{"formula": "K3Tl(TeO3)2", "sg": "P-3", "xc": "r2SCAN", "depth of the self-trapped electron's level [eV]": 1.87, "electron self-trapping energy [eV]": 0.77, "depth of the level of an electron self-trapped on Te [eV]": 1.87}
{"formula": "Li₇NbO₆", "sg": "R3, #146", "xc": "r2SCAN", "depth of the self-trapped electron's level [eV]": 1.93, "electron self-trapping energy [eV]": 0.83}